Relaxed structures from a DFT study of the step O-SiH3* + H2O → O-SiH2(OH)* + H2 (earlier: SiH3(NiPr2) binds at O-H and loses NiPr2 as HNiPr2) on amorphous InGaZnO4 with 6.9 OH per nm²

They can include metastable forms, forms that only their symmetry keeps from distorting, and reference structures, such as a clean host or a free molecule. Many lattices were held, and may come from another functional. Learned potentials proposed many of the starting structures, and made any amorphous part.

A slab (12 Ga, 16 H, 12 In, 56 O, 1 Si and 12 Zn atoms), relaxed in r2SCAN+rVV10 with the first 49 atoms held:
109
Lattice="10.829 0 0 0.3179 10.7511 0 0 0 22" pbc="T T F"
H 6.159 1.301 4.788
H 9.985 6.903 4.75
O 6.706 1.677 5.482
H 1.831 8.44 5.487
O 10.09 6.826 5.7
O 8.868 9.608 5.8
H 6.772 5.285 5.884
O 2.513 8.651 6.131
H 3.297 10.146 6.311
O 6.423 4.947 6.713
Zn 3.717 7.121 6.652
Zn 6.086 3.032 6.78
O 2.601 5.678 6.766
Zn 0.766 6.134 6.838
Ga 9.493 8.29 6.821
In 7.698 0.346 6.874
O 3.888 10.652 6.912
O 5.386 7.717 7.192
O 0.259 7.92 7.801
O 4.489 2.702 7.864
Ga 4.83 9.322 7.923
O 7.258 2.042 8.019
O 1.716 3.176 7.993
Zn 1.709 9.127 7.986
H 9.552 5.044 8.146
O 6.345 10.305 8.126
In 2.622 1.39 8.152
O 10.501 5.272 8.197
O 8.415 7.617 8.2
In 3.377 4.463 8.328
In 6.727 6.307 8.395
O 9.246 10.389 8.537
O 0.994 0.127 8.631
O 3.435 8.629 8.993
In 5.629 1.426 9.35
O 4.987 5.459 9.332
Ga 10.218 0.599 9.431
O 8.09 4.944 9.369
O 9.913 2.411 9.484
Zn 8.079 2.971 9.499
In 7.68 9.351 9.533
In 0.573 3.853 9.64
In 10.23 7.105 9.588
O 3.678 0.929 9.87
O 2.184 5.177 9.933
Zn 4.381 7.154 10.131
O 6.287 7.765 10.135
O 6.467 2.804 10.714
Zn 2.419 8.977 10.718
O 0.559 8.515 10.633
O 6.572 0.069 10.724
O 1.549 2.36 10.88
Zn 5.658 4.571 11.05
O 10.399 5.529 10.967
Ga 8.672 4.971 11.2
O 8.762 8.319 11.216
O 9.964 0.351 11.281
Ga 2.907 1.182 11.635
O 3.304 7.307 11.656
Ga 7.105 7.549 11.844
Ga 10.277 9.344 11.855
O 8.899 3.278 11.963
In 2.289 5.421 12.031
O 7.17 5.714 11.979
O 3.062 10.09 12.094
In 10.767 2.176 12.209
In 6.566 1.297 12.329
O 4.232 4.567 12.386
O 4.47 1.64 12.652
Zn 4.095 8.582 12.925
O 6.011 8.485 12.999
O 1.644 1.322 13.226
O 0.978 4.063 13.293
Ga 4.727 3.245 13.543
O 1.269 6.617 13.545
O 10.827 9.613 13.604
O 7.555 0.064 13.702
O 6.607 2.947 13.806
Ga 8.416 3.355 13.782
H 1.824 7.317 13.971
Zn 1.919 10.283 13.982
O 9.784 2.142 14.242
O 9.133 4.961 14.27
O 8.372 7.943 14.294
Ga 7.095 9.267 14.291
Zn 9.301 0.325 14.516
Ga 0.221 5.365 14.512
O 2.858 8.614 14.464
H 5.229 5.633 14.617
In 1.488 2.558 14.868
Zn 10.303 8.421 15.034
O 3.622 3.115 15.057
Ga 8.493 6.381 15.277
H 3.272 8.416 15.319
H 3.772 3.8 15.723
O 1.411 0.665 15.786
O 10.297 6.671 15.755
O 6.27 9.52 15.908
O 0.984 4.3 15.95
Si 5.487 6.025 16.041
H 5.909 10.407 16.008
O 9.96 10.048 16.141
H 0.661 0.41 16.342
O 7.081 6.003 16.321
H 5.317 8.271 16.272
O 4.758 7.448 16.352
H 0.544 4.383 16.801
H 9.25 9.97 16.786
H 4.817 5.01 16.905

A slab (12 Ga, 16 H, 12 In, 56 O, 1 Si and 12 Zn atoms), relaxed in PBEsol with the first 49 atoms held:
109
Lattice="10.829 0 0 0.3179 10.7511 0 0 0 22" pbc="T T F"
H 6.159 1.301 4.788
H 9.985 6.903 4.75
O 6.706 1.677 5.482
H 1.831 8.44 5.487
O 10.09 6.826 5.7
O 8.868 9.608 5.8
H 6.772 5.285 5.884
O 2.513 8.651 6.131
H 3.297 10.146 6.311
O 6.423 4.947 6.713
Zn 3.717 7.121 6.652
Zn 6.086 3.032 6.78
O 2.601 5.678 6.766
Zn 0.766 6.134 6.838
Ga 9.493 8.29 6.821
In 7.698 0.346 6.874
O 3.888 10.652 6.912
O 5.386 7.717 7.192
O 0.259 7.92 7.801
O 4.489 2.702 7.864
Ga 4.83 9.322 7.923
O 7.258 2.042 8.019
O 1.716 3.176 7.993
Zn 1.709 9.127 7.986
H 9.552 5.044 8.146
O 6.345 10.305 8.126
In 2.622 1.39 8.152
O 10.501 5.272 8.197
O 8.415 7.617 8.2
In 3.377 4.463 8.328
In 6.727 6.307 8.395
O 9.246 10.389 8.537
O 0.994 0.127 8.631
O 3.435 8.629 8.993
In 5.629 1.426 9.35
O 4.987 5.459 9.332
Ga 10.218 0.599 9.431
O 8.09 4.944 9.369
O 9.913 2.411 9.484
Zn 8.079 2.971 9.499
In 7.68 9.351 9.533
In 0.573 3.853 9.64
In 10.23 7.105 9.588
O 3.678 0.929 9.87
O 2.184 5.177 9.933
Zn 4.381 7.154 10.131
O 6.287 7.765 10.135
O 6.467 2.804 10.714
Zn 2.419 8.977 10.718
O 0.562 8.514 10.633
O 6.556 0.064 10.73
O 1.549 2.358 10.89
Zn 5.661 4.572 11.047
O 10.403 5.53 10.967
Ga 8.676 4.97 11.196
O 8.762 8.315 11.222
O 9.959 0.348 11.283
Ga 2.916 1.181 11.639
O 3.298 7.301 11.647
Ga 7.101 7.539 11.838
Ga 10.287 9.343 11.858
O 8.906 3.286 11.973
In 2.296 5.406 12.044
O 7.174 5.706 11.984
O 3.075 10.083 12.094
In 10.772 2.173 12.223
In 6.56 1.285 12.34
O 4.255 4.584 12.405
O 4.471 1.647 12.665
Zn 4.102 8.569 12.909
O 6.014 8.45 13.017
O 1.65 1.298 13.234
O 0.98 4.043 13.315
Ga 4.74 3.253 13.557
O 1.309 6.584 13.584
O 10.825 9.592 13.615
O 7.525 0.043 13.74
O 6.616 2.921 13.819
Ga 8.419 3.353 13.79
H 1.876 7.311 14.002
Zn 1.929 10.261 14.003
O 9.774 2.121 14.238
O 9.131 4.941 14.343
Ga 7.073 9.242 14.325
O 8.365 7.942 14.397
O 2.861 8.567 14.446
Zn 9.288 0.307 14.494
Ga 0.236 5.351 14.545
H 5.284 5.533 14.656
In 1.52 2.536 14.884
O 3.653 3.103 15.083
Zn 10.288 8.419 15.066
H 3.314 8.335 15.292
Ga 8.496 6.362 15.357
H 3.797 3.814 15.742
O 1.445 0.637 15.804
O 10.312 6.666 15.791
O 6.198 9.488 15.922
O 1.013 4.276 15.979
H 5.79 10.368 15.998
Si 5.492 5.999 16.084
O 10.066 10.091 16.141
H 5.309 8.281 16.233
H 0.612 0.37 16.258
O 4.732 7.434 16.307
O 7.089 5.994 16.416
H 0.523 4.307 16.818
H 9.395 10.046 16.844
H 4.798 5.003 16.979
